Compound, Symmetry, System, Method, Remark, Computed Eg [eV]
Ba₂OHI, -, "(100) film, approximately 12 Å thick, indexed in the unit cell of the ordered structure", HSE06, -, 3.98
RbKMgSnTe4, I222, -, HSE06, -, 1.84
tetragonal Ca₃Pd₂ intermetallic, P4/mbm, -, HSE06, -, 0.00
orthorhombic VMoSe₃Te, Imm2, -, rev-vdW-DF2, -, 0.00
tetragonal K₂TlVSe₄ (potassium thallium vanadium selenide), I-42m, -, HSE12, -, 2.57
tetragonal CdZn₄O₅ (cadmium zinc oxide), I-4, "(100) slab, slab thickness = 7.3 Å", HSE03, -, 2.07
orthorhombic K₂PtSb₂ (potassium platinum antimonide), Cmcm, "(100) slab, slab thickness = 10.3 Å", HISS, "doubtful: the cells may differ in a second way, such as a distortion that only some of them made, so their differences needn't come from the stated change", 0.18
VTlF2, R-3m, -, PBEsol, -, 0.00
orthorhombic LaFeAl₄ intermetallic, Pmma, "(001) slab, slab thickness = 20.7 Å", optPBE-vdW, -, 0.00
Pt3Cu4, I4/mmm, "(101) surface, 8.2 Å film", optB88-vdW, -, 0.00
TaNb₁₁ intermetallic, -, "(001) film, approx. thickness 15 Å, Ti instead of the outermost Nb", HSE06, -, 0.00
monoclinic Cd₂Zn₃S₅ (cadmium zinc sulfide), Cm, "(010) slab, slab thickness = 3.9 Å", HSE06, -, 3.52